Calculated properties

When Ga_Al near the a-Al2O3/a-InGa3Zn2O8 interface (0.3 Å into the amorphous Al2O3 from interface 2, at a site bonded to 4 O) is calculated with HSE06 hybrid DFT (remark: one site in one model; shallow levels aren't counted), the energetically favored charge state with the Fermi level at the top of the valence band of amorphous InGa3Zn2O8 is 2 e and the stable charge q with the Fermi energy at the amorphous InGa3Zn2O8 conduction-band edge is 0.00 e.
We ran rev-vdW-DF2 on SiH3 adsorbed on the Si-terminated (10-12) face of TaSi2 after preadsorption of 7.9 CH3 species per nm² (1.53 nm² cell) (remark: this method missed its lab check on clean surfaces; the surface itself rearranges; the layer has a lower arrangement that the search missed) and found that its formation energy relative to SiH4(g) and H2(g) is -0.54 eV and its adsorption energy relative to that on the clean surface (positive = destabilized) is 0.34 eV.
When P vacancy near the pseudomorphic In0.5Ga0.5P/GaAs(001) interface (0.7 Å into the In0.5Ga0.5P from interface 1, at a site bonded to 3 Ga + 1 In, Fermi level at the VBM of GaAs, against black P) is calculated with r2SCAN meta-GGA (remark: one site in one model; includes a wider rearrangement of the stack; not converged with the cell's size; not checked against measurements), the E_form(q = -3) is 5.53 eV.
We ran TASK on an Al vacancy near the interface of Al2O3 on Al0.25Ga0.75N(0001) (0.8 Å into the Al0.25Ga0.75N from interface 1, the Ga face, (0001), of Al0.25Ga0.75N against Al2O3, at a site bonded to 3 N + 1 O) (remark: one site in one model; one charge is only metastable; the defect moves or rebonds away from this site; includes a wider rearrangement of the stack; not converged with the cell's size; the same calculation in HSE06 missed its lab check) and found that its thermodynamic charge transition level ε(+4/+3) referenced to the Al0.25Ga0.75N valence band maximum is -0.37 eV.
When perovskite-type SrSnO3 ((111) film at 0% biaxial strain, space group Pnma, pseudocubic axes a ≤ b ≤ c) is calculated with DFT (PBEsol) (remark: the same calculation in r2SCAN+rVV10 missed its lab check; r2SCAN+rVV10 missed a lab check of how strain shifts anatase's soft mode), the soft-mode share of the b-axis lattice permittivity is 0.22 and the fractional soft-mode contribution to ε_ion along c is 0.22.
We ran HSE06 on r²SCAN geometries on an O atom (neighbours Zn at 1.96 Å (which has 5 O), In at 2.04 Å (5 O), In at 2.06 Å (6 O); 3.15 Å from the defect) at an O vacancy holding one H (charge -1; as H on metal; the missing O was bonded to 3 In; nearest metals In at 1.4 Å, In at 2.2 Å, In at 2.6 Å, In at 3.6 Å and Ga at 3.8 Å) in amorphous In-Ga-Zn oxide (In:Ga:Zn = 4:1:1) (remark: such values missed their lab check; a learned potential made the glass; metals trap two of the electrons, and in HSE06 such forms are almost never as stable as charge +1; includes a lasting rearrangement of the glass) and found that its C_Q (e²qQ/h) of ¹⁷O is 5.70 MHz and its electric-field-gradient (EFG) asymmetry η is 0.28.
When the precursor complex for the gas-phase PtCl2(CO)2 + GeH2 → Pt(GeH2Cl)Cl(CO)2 insertion (singlet) is calculated with r²SCAN-D4//ωB97X-D3(BJ) (remark: not checked against measurements), the enthalpy relative to the separated reactants at 298 K is -76.5 kJ/mol.
When an O atom (bonded to C, and to Zr of the surface) of intact adsorbed dicobalt hexacarbonyl tert-butylacetylene on hydroxylated monoclinic ZrO2(-111), with 4.5 bridging OH per nm² (coverage 0.75 per nm²) is calculated with r²SCAN ΔSCF on r²SCAN+rVV10 geometries (remark: its lab check passed, but had no case like this; at best metastable, as a reacted form is lower; less sure, as electrons probably drifted into a level that the hole pulls down), the BE(O 1s) relative to E_vac of the surface prior to adsorption (single-line experimental calibration) is 538.80 eV, the binding energy offset of the oxygen 1s photoemission peak from the substrate's own peak is 4.14 eV and the ΔBE_final(O 1s) vs. substrate peak is 0.78 eV.
We ran r2SCAN meta-GGA on cubic VC (space group Fm-3m) (in tension along [100], other stresses relaxed) and found that its volume change at 1% tensile strain is 0.6 % and its volume change at 2.5% tensile strain is 1.6 %.
We ran rev-vdW-DF2 on the reaction TiBr4* → TiBr3* + Br* on Al-terminated γ-TiAl(110) precovered with 8.8 CH3 per nm² (1.37 nm² cell) (remark: this method missed its lab check on clean surfaces' barriers; the surface itself rearranges; the layer rearranges into a lower form than its reference; counts from the reactant's rearranged layer; the top may be too high, as its layer is in a higher form than the reactant's; the search may have missed a lower arrangement of the layer; may include a further rebuilding of the surface; the layer is metastable; only an estimate, as no saddle converged) and found that its forward activation barrier from the adsorbed reactant is 0.98 eV.
When the reaction O-H* + Pd(acac)2 → O-Pd(acac)* + Hacac (first ligand exchange) on (101) surface of α-cristobalite SiO2 with 4.9 Q³ silanols per nm² (1.63 nm² cell) is calculated with RPBE//r²SCAN+rVV10 (remark: r2SCAN+rVV10 missed its lab check on barriers), the activation energy Ea measured from the adsorbed state is 1.06 eV, the transition-state energy relative to the separated reactants is 1.22 eV and the activation barrier for the reverse reaction, starting from the adsorbed products is 0.21 eV.
We ran r²SCAN+rVV10 on initially bare InP(110), after adsorbing 5.4 Br per nm² (1.47 nm² cell) (remark: a rebuilt layer, which a real surface needn't reach) and found that its ⟨q_Bader⟩, added Br, CN_In = 1 is -0.52 e and its mean Br-In bond distance for added Br coordinated to 1 In is 2.483 Å.
We ran r²SCAN+rVV10 on a neutral Ca atom on Al's site in adsorbate-free AlN(10-10) (1.23 nm² cell) and found that its d_avg of the Ca–host bonds with Ca in atomic layer 6 is 2.34 Å.
When a H–Zr defect pair (H_{i}–Zr_{Al}) in AlN (charge -1, spin 1/2, about Cs symmetry, nucleus: Al with 4 N at 1.81 to 1.90 Å, 3.23 Å from the atom with the most spin, mean of 2 alike) is calculated with DD-PBE0 on HSE06 geometries (remark: the isotropic part lacks core polarization), the isotropic ²⁷Al HFCC is 52.8 MHz and the ²⁷Al dipolar hyperfine coupling b (A∥ = a_iso + 2b) is 2.56 MHz.
When an O atom (bonded to 1 In and 2 Ga; 2.86 Å from the defect) at an O vacancy (charge +2; the missing O was bonded to 2 In and 2 Ga; nearest metals Ga at 2.2 Å, In at 2.4 Å, In at 2.5 Å, Ga at 3.0 Å and Ga at 3.3 Å) in amorphous In-Ga-Zn oxide (In:Ga:Zn = 2:3:1) is calculated with r2SCAN meta-GGA (remark: such values missed their lab check; a learned potential made the glass), the C_Q (e²qQ/h) of ¹⁷O is 5.72 MHz and the electric-field-gradient (EFG) asymmetry η is 0.84.
We ran r2SCAN meta-GGA on a Bi dopant on a N site (Bi_{N}) in hexagonal VN (space group P-6m2) (rich limits set by the pure elements or spontaneous vacancies, ignoring other compounds) (remark: not checked against measurements) and found that its dissolution energy of Bi from bulk Bi (V-rich) is 11.77 eV and its dissolution energy of Bi from bulk Bi (N-rich) is 14.48 eV.
We ran HSE06 hybrid DFT on a Mg–Mg defect pair (Mg_{B}–Mg_{B}) in c-BN (charge 0, spin 1, about C2v symmetry, nucleus: Mg with 4 N at 1.81 to 1.86 Å, part of the defect, 1.86 Å from the atom with the most spin, mean of 2 alike) (remark: probably depends on the cell's size; the isotropic part lacks core polarization) and found that its smallest-magnitude principal value of the ²⁵Mg hyperfine tensor is 3.96 MHz, its ²⁵Mg principal hyperfine coupling constant of intermediate magnitude is 5.65 MHz and its magnesium-25 hyperfine interaction along the principal axis of strongest coupling is 6.44 MHz.
When an O atom (bonded to 2 In, 1 Ga and 1 Zn; 3.72 Å from the defect) at interstitial H (charge +1; as a hydroxyl; nearest metals Zn at 2.4 Å, In at 2.5 Å, Zn at 2.7 Å, In at 2.8 Å and Ga at 2.8 Å) in amorphous In-Ga-Zn oxide (In:Ga:Zn = 3:1:2) is calculated with LAK on r²SCAN geometries (remark: such values missed their lab check; a learned potential made the glass), the C_Q (e²qQ/h) of ¹⁷O is 4.21 MHz.
We ran optB88-vdW//rev-vdW-DF2 on the dissociation of MoO2Br2* into MoOBr2* and O* on the Si-terminated (112) surface of tetragonal MoSi2 precovered with 12.1 O atoms/nm² (1.24 nm² cell) (remark: the same calculation in rev-vdW-DF2 missed its lab check on clean surfaces' barriers; the layer has a lower arrangement that the search missed; the surface itself rearranges; may include a further rebuilding of the surface; only an estimate, as no saddle converged; it binds differently on the clean surface) and found that its difference in gas-referenced transition-state energy between the covered and clean surfaces (covered − clean) is 1.65 eV.
We ran PBEsol on r²SCAN geometries on interstitial Hf in amorphous TiSi (relaxed from the largest voids, mean over sites) (remark: the same calculation in r2SCAN missed its lab check; a learned potential made the glass; single hops understate the barrier to diffusion) and found that its lowest barrier for a single hop is 2.03 eV and its solution energy at the easiest hop's saddle against bulk Hf is 1.86 eV.
When (0001)-oriented wurtzite-type Al0.67Sc0.33N between Co(0001) electrodes at zero bias (8 cation planes thick, ordered alloy with zigzag chains of the rarer cation, hcp Co strained to fit the film, abrupt single-domain model) is calculated with PBEsol with a finer k-mesh on r²SCAN+rVV10 geometries (remark: the same calculation in r2SCAN+rVV10 missed its lab check; an electrode reconstructed; includes any change in the interface's bonding), the change in the interfacial barrier EC − EF on ferroelectric switching (P away from minus toward the electrode) is -0.09 eV.
When one Ne atom in GeSe2 in non-crystalline form (at one cell's bottleneck, in a ring of 10 Ge and 10 Se atoms, centred 2.5 Å from the nearest atom of the undisturbed glass, closest contact Ne to Se 2.78 Å, at the transition state) is calculated with r²SCAN+rVV10 (remark: a learned potential made the glass), the highest harmonic frequency of the guest (host atoms fixed) is 190 cm-1 and the 2nd highest harmonic frequency of the guest (host atoms fixed) is 100 cm-1.
We ran BEEF-vdW on rev-vdW-DF2 geometries on an ordered monolayer of the sulfonic acid C8H18O3S (R-SO3H → RSO3* + ½ H2, R = octyl) on clean gold (111) surface (4.58 molecules per nm², 1 per cell) (remark: not checked against measurements; without the herringbone reconstruction) and found that its reaction energy per molecule relative to the uncoated surface and gas-phase molecules (negative = favorable) is -0.28 eV and its WF of the uncoated surface is 5.34 eV.
When the aqueous cleavage of the Si-O bond of Si(OSiH3)3-OH (a cluster model of SiO2) by H3PO4 with H3O⁺ (3 further explicit waters, etchant at 1 mol/L, its parts already together, associative path) is calculated with ωB97M-V/C-PCM//B3LYP-D4 (remark: this method missed its lab check; in ωB97M-V/SMD it lies below a neighboring minimum, so is no barrier from that side), the Gibbs free energy change ΔG on going from the separated reactants to the second TS (Si–O scission) at 25 °C is 69.3 kJ/mol.
We ran harmonic transition-state theory on RPBE//rev-vdW-DF2 on the reaction CoCp(CO)2* → CoCp(CO)* + CO* on Si-terminated CoSi2(111) precovered with 6.1 Co per nm² (1.49 nm² cell) (remark: may be too fast, as any rise to the separated fragments isn't counted) and found that its common logarithm of the reaction probability per molecule striking the surface from the gas at 300 °C is 0.0.
We ran r²SCAN on r²SCAN+rVV10 geometries on a C atom (bonded to 3 H and N; one of 6 alike) of intact adsorbed Al(NMe2)3 on bare Rh(111) surface (coverage 1.01 per nm²) and found that its ground-state Bader charge of C is 0.29 e, its Bader charge on core-ionised C, counting the hole's positive charge is -0.80 e and its screening electrons gained by the adsorbate with the core hole (Bader count, which overstates charge transfer) is 0.54.
When a Zn atom (bonded to 5 O at 1.97 to 2.19 Å) in amorphous In-Ga-Zn oxide (In:Ga:Zn = 1:4:1) (defect-free, quenched sample 4) is calculated with r²SCAN with semicore states (remark: such values missed their lab check; a learned potential made the glass), the C_Q(⁶⁷Zn) is 21.6 MHz.
We ran r²SCAN+rVV10 on AbbA/CaB-stacked PtSSe over GaS (Se, Pt and S planes from the bottom up) (sites lettered from the bottom, anions in capitals, strained to a common lattice) (remark: not checked against measurements) and found that its theoretical Eg is 1.73 eV.
We ran HSE06 hybrid DFT on a Ti–Ge defect pair (Ti_{Ga}–Ge_{Ga}) in monoclinic Ga2O3 (charge +1, spin 1/2, on the Ga site with 4 O at a mean 1.84 Å and the Ga site with 6 O at a mean 2.00 Å, about C1 symmetry, nucleus: Ga with 6 O at 1.93 to 2.04 Å, 3.11 Å from the atom with the most spin) (remark: rough, as it's sensitive to the k-mesh; the isotropic part lacks core polarization) and found that its A_iso(⁶⁹Ga) is 77.7 MHz and its dipolar hyperfine coupling T(⁶⁹Ga) (A∥ = A_iso + 2T) is 0.95 MHz.
We ran r2SCAN meta-GGA on an O atom (bonded to 1 Ga and 3 Zn; 3.70 Å from the defect) at interstitial H (charge -1; as a hydroxyl; nearest metals Ga at 2.5 Å, Zn at 2.6 Å, Zn at 2.7 Å, Zn at 2.8 Å and Ga at 2.8 Å) in amorphous ternary oxide containing gallium and zinc in a mole ratio of 1 to 2 (remark: such values missed their lab check; a learned potential made the glass; metals trap two of the electrons, and in HSE06 such forms are almost never as stable as charge +1) and found that its C_Q (e²qQ/h) of ¹⁷O is -2.73 MHz and its electric-field-gradient (EFG) asymmetry η is 0.48.
When Lu on Hf's site next to Lu on Hf's site in monoclinic HfO2 (space group P21/c) (net spin 0 μB at charge 0 and 1 μB at charge -1, in a metastable form at charge -1) is calculated with DD-r²SCAN (remark: one charge is never the lowest (negative U); from an extrapolated curve; such values missed their lab check), the lattice relaxation energy in charge state 0, starting from the relaxed structure of charge state -1 is 2.86 eV.
We ran LAK on r²SCAN geometries on a Zn atom (with a share of the trapped electrons; neighbours O at 1.87, 2.04 and 2.10 Å; nearest metal In at 2.52 Å; 3.88 Å from the defect) at interstitial H (charge -1; as a hydroxyl; nearest metals Zn at 2.3 Å, Zn at 2.6 Å, In at 2.7 Å, In at 2.9 Å and In at 2.9 Å) in In-Ga-Zn oxide (amorphous, 5:1:6 metal atomic ratio) (remark: such values missed their lab check; a learned potential made the glass; it may ionize in a larger cell; metals trap two of the electrons, and in HSE06 such forms are almost never as stable as charge +1; includes a lasting rearrangement of the glass) and found that its C_Q(⁶⁷Zn) is -23.2 MHz and its electric-field-gradient (EFG) asymmetry η is 0.73.